Computed values

| formula | symmetry | case | theory | remark | A_iso(²⁹Si) [MHz] | silicon-29 dipolar hyperfine coupling constant (A∥ − A_iso)/2 [MHz] |
|---|---|---|---|---|---|---|
| 4H-SiC | P63mc | Be on Si's site next to vanadium (V, which isn't a vacancy) on Si's site, 4H polytype, charge 0, spin 1/2, on the hexagonal site of Si and the quasi-cubic site of Si, about C1 symmetry, nucleus: Si with 4 C at 1.86 to 1.90 Å, 1.86 Å from the atom with the most spin, the highest in isotropic coupling's size of 3 such | HSE06 hybrid DFT | the isotropic part lacks core polarization | 27.7 | -1.33 |